Simulation summary

Formula & Space group & Functional & Result \\
\hline
TiPd$_{3}$Be$_{2}$ & P4/mmm & r2SCAN & imaginary part of the dielectric constant due to interband transitions at 0.5 eV 45; imaginary part of the dielectric constant due to interband transitions at 0.75 eV 35; imaginary part of the dielectric constant due to interband transitions at 1 eV 37; imaginary part of the dielectric constant due to interband transitions at 1.25 eV 33; imaginary part of the dielectric constant due to interband transitions at 1.5 eV 29; imaginary part of the dielectric constant due to interband transitions at 2 eV 18 \\
Pt2Te & C2/m & r2SCAN & imaginary part of the dielectric constant due to interband transitions at 3 eV 15; imaginary part of the dielectric constant due to interband transitions at 5 eV 7.8 \\